{"formula": "the gas-phase dissociation SnF3Cl⁻ → SnF3⁻ + Cl", "xc": "ωB97M-V//ωB97X-D3(BJ)", "remark": "not checked against measurements", "D(0 K) [eV]": 1.92}
{"formula": "baddeleyite (ZrO2)", "case": "Cu_{Zr} defect, spin-1 center in the +1 charge state, symmetry close to C1", "xc": "DD-PBE0 on HSE06 geometries", "remark": "a lower, rearranged state exists", "total net spin on copper atoms [electrons]": 0.01, "total net spin on oxygen atoms [electrons]": 2.04, "total net spin on zirconium atoms [electrons]": -0.05}
{"formula": "hexafluoroacetylacetone (enol) adsorbed on amorphous SiO2 with 4.1 Si-CH3 per nm²", "case": "molecular adsorption, coverage 0.69 nm⁻²", "xc": "r2SCAN+rVV10", "remark": "one small patch, and a learned potential made the glass; at best metastable, as a reacted form is lower in r2SCAN+rVV10", "shortest non-bonded adsorbate O to surface Si distance [Å]": 3.23, "largest Δd(C-F) on adsorption [Å]": -0.015}
{"formula": "Al-terminated θ-CuAl2(110) / Si-terminated fluorite NiSi2(111) junction", "case": "stack given from the bottom upwards, 4:7 matched surface cells, coherency strain up to 2.5%, azimuthal misorientation 9° between successive crystals' close-packed rows", "xc": "PBEsol + Landauer transport", "remark": "the same calculation in r2SCAN missed its lab check on sharp joins of pure metals; an idealized interface; a lower structure may exist", "specific resistance (resistance × area) [fΩ m²]": 2.57, "⟨R⟩ for electrons incident from the bottom CuAl2 [%]": 72.5, "R̄ (incident from the upper NiSi2) [%]": 61.3, "G/A (Landauer) [×10¹⁵ S/m²]": 0.2602}